Sc4TiAsTe2 in P2/m by HSE06 (remark: not the ground state; without LO-TO splitting) -> highest Γ-point phonon frequency 262 cm-1
CaNi2As2 in P4/nmm by HSE06 (remark: doubtful) -> electronic density of states near the Fermi level (within about 0.2 eV) 0.392 states/eV per atom
ScTaRu in Pmmm by PBEsol -> volume per atom 16.7 Å3/atom
Nb3Ru3Ga2 in R3m by r2SCAN -> enthalpy of formation -0.37 eV/atom
Co5Pb in Cmmm by LDA -> electronic density of states near the Fermi level (within about 0.2 eV) 1.193 states/eV per atom, spin polarization near the Fermi level -47.05 %, highest spin moment of any atom 1.371 μB
Mn2Zr2CSn2 in I4/mmm by LDA -> total magnetic moment per atom 0.32 μB/atom
GeH8 in I-4m2, under an applied pressure of 1 GPa by LDA -> calculated electronic band gap 4.85 eV
Al3P2As in C2/m, Immm order by BEEF-vdW -> volume per atom 17.0 Å3/atom
C6H16Cu2N2O12 in P-1 by HSE06+D3(BJ) -> calculated smallest direct gap 0.761 eV
Sb2CuCS2 in P3m1 by r2SCAN -> electronic density of states near the Fermi level (within about 0.2 eV) 0.296 states/eV per atom
Cd2Zn3Se3Te2 in R3m by r2SCAN -> electron band mass 0.10 m_e
MgZrTe2 in P63/mmc by r2SCAN -> enthalpy of formation -0.94 eV/atom
Ni3CuAl2 in P3m1, +2.4% biaxial strain in the (11-20) plane by MACE-MPA-0 (machine-learned potential) -> volume per atom 12.5 Å3/atom
MgHg4Zn2Te7 in Imm2 by PBEsol -> volume per atom 32.4 Å3/atom
BaAl2ZrO6 in R32 by LAK -> calculated smallest direct gap 3.567 eV
MnCdAl2 in I4/mmm by LDA (remark: not the ground state) -> electronic density of states near the Fermi level (within about 0.2 eV) 0.331 states/eV per atom, mean Fermi velocity ⟨v_F⟩ 2.883 10⁵ m/s, spin polarization near the Fermi level 46.48 %, shear modulus (VRH average) 65.25 GPa, polycrystalline Young's modulus (Hill) 167.6 GPa, elastic constant C11 193.2 GPa